Computed values

Crystal	Space group	Theory	Largest longitudinal e [C/m²]	Largest longitudinal d [pC/N]	Largest shear d [pC/N]	Size of hydrostatic d [pC/N]	Largest longitudinal g [mV m/N]	Largest thickness coupling k2 [%]
orthorhombic ordered Mg₀.₅Cd₀.₅Te	Amm2, orthorhombic	r2SCAN+rVV10 and r2SCAN	0.05	2.2	4.4	0.2	29.2	0.1